r²SCAN predicts that monoclinic Cd2 Cs1 K3 Pb2 [Pm, #6] has a formation enthalpy of -0.27 eV atom⁻¹.

r²SCAN predicts that tetragonal Ag2 Mg3 [I4/mmm, #139] has a formation enthalpy of -0.17 eV atom⁻¹.

r²SCAN predicts that Ca3TcO6 [R-3] has a formation enthalpy of -2.65 eV atom⁻¹.

r²SCAN gives monoclinic Mg1 O6 Si2 Sn1 [C2/c, #15] a formation enthalpy of -2.63 eV atom⁻¹.